First-principles data

| formula | space group | functional | formation energy per atom [eV per atom] |
|---|---|---|---|
| tetragonal Rb$_2$BaPt$_2$(CN)$_8$ | #123 | DFT-r2SCAN | -0.28 |
| Co(N2H5)2(SO4)2 | P-1 | r2SCAN+U+rVV10 | -0.90 |